Simulation summary

With r2SCAN meta-GGA, we obtain for an In atom (bonded to 6 O at 2.08 to 2.45 Å) in InGaZnO4 in the amorphous phase (quenched sample no. 7, free of defects) (remark: such values missed their lab check, which had only other elements; a learned potential made the glass) a quadrupole coupling C_Q of ¹¹⁵In of 311 MHz and a field-gradient asymmetry η of 0.28. Calculations on an O atom (neighbours Zn at 1.87 Å (which has 4 O), Zn at 2.01 Å (5 O), In at 2.18 Å (6 O), In at 2.18 Å (6 O)) in amorphous In-Zn oxide (In:Zn = 1:1) (defect-free, quenched sample 3, 1 eV broadening, energy scale calibrated to ZnO's measured peak) with r²SCAN with a full core hole (remark: not checked against measurements; a learned potential made the glass) yield a peak cross-section of the O K-edge absorption (1st of 2 peaks) of 1.02 Mb and a peak cross-section of the O K-edge absorption (2nd of 2 peaks) of 0.94 Mb. Calculations on the reaction CHNH2* → CHNH* + H* on Cu(111) with optB88-vdW//rev-vdW-DF2 (remark: the same calculation in rev-vdW-DF2 missed its lab check) yield an activation barrier from the adsorbed reactant of 1.13 eV. With r2SCAN meta-GGA, we obtain for Hf on Zr's site in monoclinic ZrO2 in P21/c a Bader charge of the Hf atom (defect charge 0) of 2.73 e. Calculations on thermal ALD of Ru on Ru(0001) from Ru(cymene)(chd), then O3, then H2 (doses: 10 Pa for 2 s then 100 Pa for 10 s then 100 Pa for 10 s, with 5 s purges, chd: 1,3-cyclohexadiene, cymene: p-cymene) with a mean-field microkinetic model on optB88-vdW//rev-vdW-DF2 (worse than guessing on published processes) (remark: this model missed its lab check; the model has no sink for the precursor's carbon, so any that stays limits growth; no sign that the precursor is stable) yield a highest temperature of the ALD window (scanned from 50 to 400 °C) of 400 °C. Calculations on gaseous CoCl2(NMe3)⁺ (quintet, in loosely held pieces, cation of: dichloro(trimethylamine)cobalt) with r²SCAN-D4//ωB97X-D3(BJ) (remark: the triplet is spin-contaminated, so the true gap may differ much; a ground state's spin is unsure) yield an electronic energy of the triplet relative to the quintet of -0.19 eV. Calculations on AlH3Br* dissociation to AlH3* + Br* at the (110) surface of tungsten with rev-vdW-DF2 (remark: this method missed its lab check) yield an activation barrier from the adsorbed reactant of 0.48 eV. Calculations on the acid dissociation [Co(H2O2)(O2)(H2O)4]⁺ ⇌ [Co(HO2)(O2)(H2O)4] + H⁺ in water (ligand, in any protonation state: peroxide) with ωB97M-V/SMD//B3LYP-D4 with no outer waters and a literature proton hydration energy (remark: this method missed its lab check; the method's mean absolute error on like measurements is 4.1 log units; a ligand is largely a radical, so the oxidation state is only formal) yield a pKa at 25 °C of 4.4 and a standard Gibbs energy of reaction at 25 °C of 24.8 kJ/mol. Calculations on the reaction O-AlMe2* + O3 → O-AlMe(OOOMe)* (oxidant's insertion; following O-H* + AlMe3 → O-AlMe2* + CH4; the grafted Al is bonded to one O and one OH of the surface) on hydroxylated α-Al2O3(0001) with 15.3 bridging OH/nm² (1.37 nm² slab cell) with ωB97M-V//r²SCAN+rVV10 (remark: not checked against measurements) yield a reaction energy (from the separated reactants to the product) of -3.76 eV and a reaction energy (from the separated reactants to the product, at the best site found) of -4.05 eV. Calculations on a surface Si atom (bonded to 3 O, and to O of the adsorbate; 1.5 Å below the adsorbate-free surface's top heavy atom) beside reacted HCOOH (split into CHO2 (on Si) and H (on O)) on dried amorphous SiO2 surface with strained, exposed Si and a free OH density of 1.4 nm⁻² (θ = 0.69 nm⁻²) with r²SCAN on r²SCAN+rVV10 geometries (remark: one small patch, and a learned potential made the glass; the surface is metastable, as it has a lower form; other products may be lower) yield a Bader charge of Si (ground state) of 3.23 e and a Bader charge of Si (with the core hole, counting its charge) of 3.48 e. With DD-r²SCAN, we obtain for the point defect Ca_{Hf} in monoclinic hafnium dioxide in P21/c (net spin moment: 0 μB for charge 0, 1 μB for charge -1, metastable defect configuration for charge -1) (remark: one charge is never the lowest (negative U); one vibration describes it poorly; from an extrapolated curve; such values missed their lab check) a Huang Rhys factor (charge 0, from the geometry of charge -1) of 38. Calculations on gaseous GaEt2 (name: diethylgallium) with ωB97M-V//ωB97X-D3(BJ) yield a Ga 4p share of the extra electron's orbital in the relaxed anion of 37 %, a Ga 4s share of the extra electron's orbital in the relaxed anion of 27 %, a C 2p share of the extra electron's orbital in the relaxed anion of 18 %, a H 1s share of the extra electron's orbital in the relaxed anion of 6 %, a C 2s share of the extra electron's orbital in the relaxed anion of 4 % and a share of the extra electron's orbital in the relaxed anion that lies outside the free atoms' occupied shells of 8 %. Calculations on one nitrogen atom captured by a single vacancy in columbium in Im-3m with RPBE on rescaled r²SCAN geometries (remark: not checked against measurements) yield a log10 of the vacancies per host atom needed to trap half of the N (100 °C) of -4.5, a log10 of the vacancies per host atom needed to trap half of the N (400 °C) of -2.9 and a log10 of the vacancies per host atom needed to trap half of the N (800 °C) of -2.2. With ωB97M-V//ωB97X-D3(BJ), we obtain for the gas-phase dissociation CF3SO3H⁻ (in loosely held pieces) → CF3SO2⁻ + OH (parent molecule: trifluoromethanesulfonic acid) (remark: not checked against measurements) a dissociation energy at 0 K of 1.93 eV. Calculations on an S atom (in C2H5S; bonded to C, and to 2 Al of the surface) of reacted EtSH (split into C2H5S (on Al) and H (on N)) on bare AlN(10-10) (coverage 1.08 per nm²) with PBEsol ΔSCF on r²SCAN+rVV10 geometries (remark: not checked against measurements; other products may be lower) yield a core-level S 2p3/2 binding-energy shift (relative to S bonded to H and C in gaseous EtSH) of -2.11 eV. With r²SCAN+rVV10//rev-vdW-DF2, we obtain for Mo(acac)2* on the Mo(110) surface (acac: acetylacetonate) (remark: the same calculation in rev-vdW-DF2 missed its lab check) a formation energy (against Mo(s), CH4(g), H2O(g) and H2(g)) of 6.20 eV. Calculations on a surface Si atom (bonded to H and 3 Si; level with the surface's top heavy atom; one of 12 alike) of Si(110), with one H on each top Si atom with r²SCAN+rVV10 yield a bond length Si-H of 1.49 Å, a shortest bond length Si-Si of 2.34 Å and a longest bond length Si-Si of 2.35 Å. Calculations on the MoSi2(10-11) surface reaction SiH3Cl* → SiH3* + Cl* (hexagonal crystal structure, Si-terminated slab) with RPBE//rev-vdW-DF2 (remark: the saddle is mainly another motion than the bond's breaking; further bonds break past the saddle; the reactant is unbound in this method, so this means little) yield an activation barrier from the adsorbed reactant of 0.35 eV. With r2SCAN meta-GGA, we obtain for a Ga atom (bonded to 5 O at 1.86 to 2.28 Å) in a-In–Ga–Zn–O with cation ratio In:Ga:Zn = 2:2:1 (quenched sample no. 4, free of defects) (remark: such values missed their lab check; a learned potential made the glass) a quadrupole coupling C_Q of ⁷¹Ga of 14.3 MHz and a field-gradient asymmetry η of 0.68. With B2GP-PLYP-D3(BJ)//ωB97X-D3(BJ), we obtain for gaseous WH2Cl3⁺ (singlet, cation of: trichlorodihydridotungsten) an electronic energy of the triplet relative to the singlet of 0.52 eV. Calculations on an O atom (neighbours In at 2.11 Å (which has 6 O), In at 2.17 Å (6 O), In at 2.19 Å (5 O), Zn at 2.23 Å (5 O)) in amorphous In-Ga-Zn oxide (In:Ga:Zn = 3:1:2) (defect-free, quenched sample 3, 1 eV broadening, energy scale calibrated to ZnO's measured peak) with r²SCAN with a full core hole (remark: not checked against measurements; a learned potential made the glass) yield a peak cross-section of the O K-edge absorption (1st of 4 peaks) of 0.86 Mb, a peak cross-section of the O K-edge absorption (2nd of 4 peaks) of 0.75 Mb, a peak cross-section of the O K-edge absorption (3rd of 4 peaks) of 0.81 Mb and a peak cross-section of the O K-edge absorption (4th of 4 peaks) of 0.83 Mb. With ωB97X-D3(BJ), we obtain for gaseous POBr3 (name: tribromooxophosphorus) a zero-point energy of 0.228 eV, a lowest harmonic wavenumber of 118 cm-1 and a highest harmonic wavenumber of 1339 cm-1. Calculations on substitutional defect Cu_Mo in an unsupported 2H-MoS2 sheet one monolayer thick with dielectric-dependent range-separated hybrid r²SCAN (remark: such values missed their lab check) yield a transition level above valence band (+1/0) of 0.60 eV, a transition level below conduction band (+1/0) of 2.16 eV, a transition level relative to the vacuum level (+1/0) of -6.06 eV, a transition level above valence band (0/-1) of 1.64 eV, a transition level below conduction band (0/-1) of 1.11 eV and a transition level relative to the vacuum level (0/-1) of -5.02 eV. Calculations on an O atom (bonded to 3 Ga; to 4 Ga without the defect; 3.31 Å from the defect) at interstitial H (charge +1; as a hydroxyl; nearest metals Ga at 2.4 Å, Ga at 2.5 Å, Ga at 2.6 Å, Ga at 2.7 Å and Ga at 3.2 Å) in Ga2O3 in the amorphous phase with r2SCAN meta-GGA (remark: such values missed their lab check; a learned potential made the glass) yield a quadrupole coupling C_Q of ¹⁷O of 3.86 MHz and a field-gradient asymmetry η of 0.83.